Computed values

PET-MAD-S 1.6 (machine-learned potential) run on SnSSe, 2D slab finished: average in-plane Young's modulus of the sheet = 61.61 N/m